First-principles data

crystal, symmetry, case, theory, remark, result
BaSc2Te4O12, #2, -, mBJ, doubtful, effective mass of electrons 2.22 m0
Ge4Sb2S7, #166, -2% uniaxial strain along [1-100], rev-vdW-DF2, -, average volume per atom 21.4 Å³/atom
H4MnO2Cl2, #12, "+3% uniaxial strain along [001], other dimensions held", LDA+U, not the ground state, effective mass of electrons 0.44 m0
TiCoIrPt, P4222, -, PBEsol+DMFT, -, max. long-lived d moment (PM state) 1.168 μB; largest instantaneous d-shell magnetic moment 1.704 μB; effective mass enhancement 2.849
WMo2, #2, -, DFT-r2SCAN, -, average volume per atom 15.8 Å³/atom
NbWZr2S8, #156, at 0.5 GPa, DFT-PBEsol, -, calculated VBM–CBM gap 0.00 eV
WMo2S4Se2, P-6m2, -, rev-vdW-DF2, -, formation energy per atom -0.86 eV atom⁻¹
CrV2CN2, #139, -, PET-OMat-S (machine-learned potential), not the ground state, formation energy per atom -0.66 eV atom⁻¹
LaCo3CuC, #191, -, MACE-MPA-0 (machine-learned potential), -, elastic tensor component C44 44.71 GPa; isotropic Poisson ratio (VRH) 0.324; longitudinal acoustic velocity (polycrystalline average) 5.030 km/s; polycrystalline transverse sound velocity 2.567 km/s; θD from elastic constants 365.5 K
C17H15PO4, P1, -, rVV10, doubtful: the cell isn't fully relaxed, hole conductivity effective mass (directional harmonic mean) 2.715 m0
Pd6Cu2B, Fm-3m, +2% biaxial strain in the (001) plane, MACE-MPA-0 (machine-learned potential), -, average volume per atom 14.3 Å³/atom
CI2OS, #14, -, vdW-DF2, -, average volume per atom 30.2 Å³/atom